First-principles data

| Formula | Theory | Valence band step from the substrate to the film [eV] | Conduction band step from the substrate to the film [eV] |
|---|---|---|---|
| Bi2O3(11-1) (P21/c)/BP(110) (F-43m) | r²SCAN+rVV10 with HSE06 band edges | -0.805 | 0.305 |